DFT results

H-covered Si(001)-2×1, strained by −1.5% in its plane, reaction H* + H* → H2(g) (recombinative desorption) at the two atoms of one dimer (Si-H and Si-H), 2.29 nm² cell by r²SCAN+rVV10 (remark: not checked against measurements) -> energy change of reaction, final state = separated products 2.22 eV, energy of reaction to the adsorbed products (desorption not included) 2.17 eV, energy needed to release the adsorbed product into the gas phase 0.05 eV
Ta (space group Im3̄m), (7 7 2̄)-oriented surface, unreconstructed, vicinal to (110) by r²SCAN+rVV10 on rescaled PBEsol geometries (remark: not checked against measurements) -> work function 4.5 eV
Si–N bond cleavage by F⁻ in the silicon nitride cluster model Si(NH₂)₂F-NHSiH₃ in aqueous solution, 6 further explicit waters, etchant at 1 mol/L, an alternative to the lowest path found, associative path by r²SCAN-D4/SMD//B3LYP-D4 (remark: this method missed its lab check; ωB97M-V's Si-N barriers are far below those from measured etch rates) -> ΔG‡ at 25 °C (maximum rise in G from the reactants or any prior minimum) 56.7 kJ mol⁻¹
tetragonal (P42/nmc) HfO2 with Ba on 3.12% of the cation sites and Nb on 6.25% of the cation sites, stress-free, one quasi-random Hf29Nb2BaO64 cell by r2SCAN (remark: not checked against measurements; the tetragonal cell is distorted, and is tetragonal only on average) -> calculated electronic band gap (counting any defect levels) 3.7 eV
bare Ru(0001), reaction CH3O3S* + H2 → MeSO3H + H* at a full inhibitor layer of methanesulfonic acid (bound by MeSO3H → CH3SO3* + ½ H2; 5.7 per nm²), 1.57 nm² cell by optB88-vdW//r²SCAN+rVV10 (remark: r2SCAN+rVV10 missed its lab check on layers' densities and losses; a higher saddle may lie on the way; the reference surface relaxed to a lower form) -> Ea from the adsorbed state 1.43 eV, transition-state energy referenced to the reactants at infinite separation 0.88 eV
gas-phase dissociative electron attachment e⁻ + HfCl3(SMe) → HfCl3 + SMe⁻ by PBE0-D3(BJ)//ωB97X-D3(BJ) (remark: not checked against measurements) -> thermochemical threshold at 0 K 2.13 eV
In(NMe2)3 adsorbed on hydroxylated bixbyite In2O3(111), with 3.4 bridging OH per nm², coverage 0.56 per nm², reacted: InC6H19N3 (with H from the surface, on In and O) by RPBE-D3//r²SCAN+rVV10 (remark: not checked against measurements; counts from the monomer, though the vapour can be largely dimers; other products may be lower) -> energy change on reactive adsorption of the gas-phase molecule (negative if exothermic) -2.63 eV
alpha-Ga2O3 (space group R-3c), Si on Ga's site, charge +1 by r2SCAN -> shortest Si–O distance around Si (×3) 1.77 Å, force constant k of the Si–O stretch (3 nearest O atoms) 6.4 eV/Å², distance from Si to each of its 4th through 6th closest O neighbors 1.90 Å, k_stretch(Si–O) for the 4th–6th nearest O 0.2 eV/Å²
bare Si-Co-Si-terminated CoSi₂(111) surface, reaction MoO2Cl2 → MoOCl2* + O*, 1.10 nm² cell by rev-vdW-DF2//r²SCAN+rVV10 (remark: r2SCAN+rVV10 missed its lab check on barriers; a higher saddle may lie on the way; other bonds change too; the adsorbed molecule has a nearly broken bond) -> Ea from the adsorbed state 0.79 eV
a regular Ga-O bond near the interface of amorphous Al2O3 on amorphous InGa3Zn2O8, 0.9 Å into the amorphous InGa3Zn2O8 from interface 2, total charge 0, reaction: Ga-O + H2 → Ga-H + H-O by r2SCAN (remark: one path at one site in one model; only H's modes are counted; not checked against measurements) -> zero-point vibrational energy (ZPVE) correction to the forward barrier height, with H -0.005 eV, ΔZPE of the forward barrier for D -0.004 eV, zero-point contribution to the barrier of the back reaction with hydrogen -0.106 eV, ZPVE correction to the reverse reaction barrier with D -0.075 eV, reaction-energy shift from zero-point motion for ¹H 0.101 eV, ΔE_ZPE (reaction, D) 0.071 eV
[11̄0] asymmetric tilt Σ3 (771)/(113) GB of Ge (diamond structure) by PBEsol (remark: not checked against measurements; a lower structure may exist; may not be converged) -> work of separation, W_sep 1.91 J m⁻²
hydrogen interstitial defect in a-Ga-Zn-O, Ga/Zn = 5/1, mean over O sites bonded to 2 Ga by r2SCAN (remark: a learned potential made the glass; not checked against measurements) -> ΔE relative to the O-site average, q = +1 -0.44 eV